DFT results

crystal, symmetry, system, method, remark, formation energy per atom [eV atom⁻¹]
NbSe5, Cmcm, "sheet, 1 layer", DFT-r2SCAN, doubtful: it includes the strain energy of another functional's geometry, -0.5
O4PSc, Cmcm, -, revTPSS, doubtful: it includes the strain energy of another functional's geometry, -2.9
BaIrO2, Cmcm, -, DFT-HSE06, doubtful: it includes the strain energy of another functional's geometry, -1.6
Ti-In compound Ti8In, I4/mmm, -, DFT-r2SCAN, doubtful: it includes the strain energy of another functional's geometry, -0.1
barium lanthanum nickel arsenide (BaLaNi2As2), P-3m1, -, MACE-MPA-0 (machine-learned potential), -, -0.9
Hf2ReS3Se2Te, Cm, -, vdW-DF2, doubtful: it includes the strain energy of another functional's geometry, -0.9
potassium indium iodide (KInI3), R3, -, PET-OMAD-S+D3(BJ) (machine-learned potential), -, -1.1
cobalt palladium nickel germanide (Co2PdNiGe8), C2, -, DFT-r2SCAN, -, -0.1
Ti-Ru-Cu compound Ti4Ru3Cu, Fmmm, -, DFT-PBEsol, -, -0.5
C4Hf5N, C2/m, -, BEEF-vdW, doubtful: it includes the strain energy of another functional's geometry, -1.2
tantalum germanide (Ta10Ge7), P-31m, -, DFT-PBEsol, -, -0.4
Fe-Co-Ni compound FeCoNi8, P4/m, -, DFT-r2SCAN, -, 0.0
Hg2Zn3Se5, Imm2, -, SCAN+rVV10, doubtful: it includes the strain energy of another functional's geometry, -0.5
La-Ga compound LaGa3, C2/m, -, BEEF-vdW, doubtful: it includes the strain energy of another functional's geometry, -0.6
BeZn2Te2Se, Cm, -, DFT-PBEsol, -, -0.4
Al4AsGa2P5, P1, -, WC, -, -0.5
SrRuRhSi2, I-4m2, -, PET-MAD-S 1.6 (machine-learned potential), -, -0.9
strontium uranium nickel oxide (Sr2UNiO6), Fm-3m, -, TM, -, -2.7
Fe7Co2, P-3m1, -, DFT (LDA), doubtful: it includes the strain energy of another functional's geometry, 0.1
CdS3Se2Zn4, I-4m2, -, vdW-DF2, doubtful: it includes the strain energy of another functional's geometry, -0.8
Mo2W2ReS9Te, Cm, -, MACE-MPA-0 (machine-learned potential), doubtful: it includes the strain energy of another functional's geometry, -0.7
TaAlB, Cmcm, -, DFT-HSE06, doubtful: it includes the strain energy of another functional's geometry, -0.6
Al5In2P3Sb4, R3m, -, DFT-PBEsol, -, -0.2
MgScRhPd, F-43m, -, DFT-HSE06, doubtful: it includes the strain energy of another functional's geometry, -1.0
sodium iridium oxide (Na2IrO4), C2/m, -, vdW-DF-cx, doubtful: it includes the strain energy of another functional's geometry, -1.3
Ba2H2S, P-3m1, -, DFT (LDA), doubtful: it includes the strain energy of another functional's geometry, -1.2
Mg3Ge2, P4/mbm, -, DFT-HSE06, doubtful: it includes the strain energy of another functional's geometry, -0.2
Pd4Ag5, I4/mmm, -, DFT-PBEsol, -, 0.0
Au-Bi compound AuBi, Fddd, -, DFT-r2SCAN, -, 0.0
Nb-Cu compound Nb6Cu7, R-3m, -, PET-MAD-S 1.6 (machine-learned potential), -, 0.0
Y-Ir-Sn compound YIrSn, Pnma, -, DFT-r2SCAN, -, -0.9
copper tantalum vanadium oxide (CuTaVO6), P1, -, WC, not the ground state; doubtful: it includes the strain energy of another functional's geometry, -2.1